DFT results

compound  symmetry  functional  remark  result
C4H12AgNS5  Cc  r²SCAN+rVV10  -  second-order elastic constant C46 1.8 GPa
InYLa2N  P4/mmm  r²SCAN+rVV10  metallic, and in good metals electrons carry most of the heat  Pugh's ductility index (B/G) 1.52; longitudinal speed of sound 4.73 km s⁻¹; transverse speed of sound 2.80 km s⁻¹; mean acoustic wave velocity 3.10 km s⁻¹; Θ_D 315 K; κ_ph,min 0.67 W/(m K)
Ca2YNpO6  R3  r2SCAN meta-GGA  -  net spin moment 0.20 μ_B/atom
InAg3Ca2Ge4  P-4m2  r2SCAN meta-GGA  -  mean atoms-in-molecules (AIM) basin volume for Ca 15.0 Å3; mean atoms-in-molecules (AIM) basin volume for Ag 22.4 Å3; mean atoms-in-molecules (AIM) basin volume for In 21.3 Å3; mean atoms-in-molecules (AIM) basin volume for Ge 23.5 Å3
AlPdRuSc  F-43m  r2SCAN meta-GGA  -  second-order elastic constant C11 280 GPa; second-order elastic constant C12 110 GPa; second-order elastic constant C44 82.6 GPa
BaPdGeSi2  I4mm  r2SCAN meta-GGA  -  second-order elastic constant C11 132 GPa; second-order elastic constant C12 57.9 GPa; second-order elastic constant C13 48.5 GPa; second-order elastic constant C33 114 GPa; second-order elastic constant C44 52.0 GPa; second-order elastic constant C66 43.0 GPa
Cr2CaRb3Br9  P-3m1  r²SCAN+U+rVV10  -  volume 31.0 A^3/atom
Ca3Au4Ga4  Immm  r2SCAN meta-GGA  -  volume 20.6 A^3/atom